Simulation summary

With HSE06, we obtain for Sc4Ag2CuAl (R-3m) (remark: doubtful: it includes the strain energy of another functional's geometry) a formation energy of -0.34 eV/atom.
Calculations on AgGe₂P₃ (Cc) with MS0 (remark: doubtful: it includes the strain energy of another functional's geometry) yield a formation energy of 0.02 eV/atom.
Calculations on Cd3S2Te (Fdd2) with LDA (remark: doubtful: it includes the strain energy of another functional's geometry) yield a formation energy of -0.54 eV/atom.
With PBEsol, we obtain for SrGaSiH (P3m1) a formation energy of -0.45 eV/atom.
Calculations on K₂Cd₃SnP₄ (Cm) with r²SCAN yield a formation energy of -0.37 eV/atom.
Calculations on Hf₃Nb₃Pd₄Al₆ (Amm2) with PET-OMAD-S (machine-learned potential) yield a formation energy of -0.41 eV/atom.
Calculations on YScN₂ (R3̄m) with PET-MAD-S 1.6+D3(BJ) (machine-learned potential) yield a formation energy of -2.14 eV/atom.
Calculations on Cr₃Pt₂Au₃ (Cmmm) with r²SCAN+rVV10 (remark: not the ground state) yield a formation energy of -0.08 eV/atom.
Calculations on Pb₅S₃SeTe (Imm2) with LDA (remark: doubtful: it includes the strain energy of another functional's geometry) yield a formation energy of -0.49 eV/atom.
With SevenNet-l3i5 (machine-learned potential), we obtain for Zn₈Se₃Te₅ (Cm) a formation energy of -0.54 eV/atom.
Calculations on Au₂AgZn (R3̄m) with HSE06 (remark: doubtful: it includes the strain energy of another functional's geometry) yield a formation energy of -0.10 eV/atom.
With SOGGA11, we obtain for SrYAuSe₃ (P2₁/m) a formation energy of -1.48 eV/atom.
Calculations on Y₃Sn₇ (Cmmm) with SevenNet-0 (machine-learned potential) yield a formation energy of -0.56 eV/atom.
With r²SCAN+rVV10, we obtain for TiTaMn (I4mm) (remark: doubtful: it includes the strain energy of another functional's geometry) a formation energy of -0.08 eV/atom.
Calculations on Hf₃MnN (Cmcm) with PBEsol yield a formation energy of -0.84 eV/atom.
With SevenNet-l3i5 (machine-learned potential), we obtain for HgIn2PbBr4 (C2/m) (remark: doubtful: it relaxed to a cell whose proportions differ from the given one's by over 8%) a formation energy of -0.74 eV/atom.
Calculations on Pd₉ZnBi₂ (P4/mmm) with HSE06 yield a formation energy of -0.47 eV/atom.
With HSE06, we obtain for Ta4Pd (Fmmm) (remark: doubtful: it includes the strain energy of another functional's geometry) a formation energy of -0.16 eV/atom.
Calculations on SbVO₄ (Pbcn) with HSE06 yield a formation energy of -1.92 eV/atom.
Calculations on Mg₂Sc₂Cu (I4/mmm) with PET-OMAD-S (machine-learned potential) yield a formation energy of -0.13 eV/atom.
Calculations on TlHfS₂F (P2₁/m) with PBEsol yield a formation energy of -1.77 eV/atom.
Calculations on Ti₃Nb₂CN₄ (C2/m) with SCAN (remark: doubtful: it includes the strain energy of another functional's geometry) yield a formation energy of -1.53 eV/atom.
Calculations on ScZrRuGa (P4mm) with OFR2 (remark: doubtful: it includes the strain energy of another functional's geometry) yield a formation energy of -0.63 eV/atom.
Calculations on GaAl₄As₂Sb₃ (I4̄m2) with PET-OMat-S+D3(BJ) (machine-learned potential) yield a formation energy of -0.15 eV/atom.
Calculations on La₃Zn₂Al (P4/mmm) with optB88-vdW (remark: doubtful: it includes the strain energy of another functional's geometry) yield a formation energy of -0.37 eV/atom.
Calculations on Ca₂HfPbO₆ (P2₁/c) with PBEsol yield a formation energy of -2.62 eV/atom.
With LDA, we obtain for Cd₂Ge₂AsP₃ (C2) a formation energy of -0.08 eV/atom.
With SOGGA, we obtain for Ba₂LaRh (P4/nmm) (remark: doubtful: it includes the strain energy of another functional's geometry) a formation energy of -0.23 eV/atom.
Calculations on Ca4InSb (P4/mmm) with PBEsol yield a formation energy of -0.60 eV/atom.
Calculations on Hf₅Si₄ (P6₃/mcm) with rev-vdW-DF2 (remark: doubtful: it includes the strain energy of another functional's geometry) yield a formation energy of -0.75 eV/atom.
Calculations on Nb₃W₃Ga₂ (R32) with LAK (remark: doubtful: it includes the strain energy of another functional's geometry) yield a formation energy of -0.05 eV/atom.
Calculations on Te₂As₂Se (R3̄m) with PET-MAD-S 1.6+D3(BJ) (machine-learned potential) yield a formation energy of -0.06 eV/atom.